We ran PET-OMat-S (machine-learned potential) on tetragonal NbAu6Zn (space group P4/mmm, tetragonal) and found that its V/N is 18 A^3/atom. When a tetragonal Rh3NiGa2(110) slab (space group P4/mmm, tetragonal) (8.4 Å thick) is calculated with PBEsol (remark: doubtful), the spin polarization near EF is -17.62 %. We ran PET-MAD-S 1.6 (machine-learned potential) on the (110) surface of ScZrZn2 (space group Fm-3m) (11.6 Å film) and found that its surface formation energy is 1.6 J m⁻². When rhombohedral RhPd4 (space group R-3m, rhombohedral) is calculated with optB88-vdW, the D(E) averaged from about 0.4 eV below to about 0.4 eV above EF is 1.671 states/eV per atom. When the point defect V_Co× in tetragonal TiCoAl (space group I4mm, tetragonal) (vs. pure elements, 27 atoms/cell) is calculated with rMS-RPBEl (remark: doubtful: it includes the strain energy of another functional's geometry), the formation energy E_f is 1.4 eV. We ran r2SCAN+D3(BJ) on a 2D form of rhombohedral PtS2 (space group R-3m, rhombohedral) (2 monolayers) and found that its mh* (harmonic average over directions) is 0.896 mₑ. When a neutral Bi-on-Cu antisite in CaCu2Bi2O4Se2 (space group I4/mmm) (33-atom cell) is calculated with r2SCAN, the D(E) averaged from about 0.4 eV below to about 0.4 eV above EF is 0.400 states/eV per atom. When an orthorhombic Ti2NbSi6(001) slab (space group C222, orthorhombic) (13.1 Å thick) is calculated with PBEsol, the D(E) averaged from about 0.2 eV below to about 0.2 eV above EF is 0.548 states/eV per atom. We ran HSE06 on the (100) surface of Ag2SnS2Se (space group Cmc21) (12.2 Å film) and found that its ionization energy is 6.0 eV. We ran PBEsol on the (11-20) surface of LiSbO3 (space group R-3c) (5.2 Å film) and found that its electron affinity χ is 5.6 eV. We ran SCAN on the point defect Sb_Te (next to 1 Cd and 5 Pb) in triclinic Pb5CdSe3Te3 (space group P1, triclinic) (on 1 of 6 sublattice sites) (remark: doubtful: it includes the strain energy of another functional's geometry) and found that its ΔE_sub is 1.4 eV. When a rhombohedral IrPd3As8(0001) slab (space group R-3, rhombohedral) (6.9 Å thick) is calculated with r2SCAN, the D(E) averaged from about 0.2 eV below to about 0.2 eV above EF is 0.463 states/eV per atom.